- C5H13Cl3N2Mn (P21, no. 4): r²SCAN+D3(BJ) net magnetization 0.21 μ_B/atom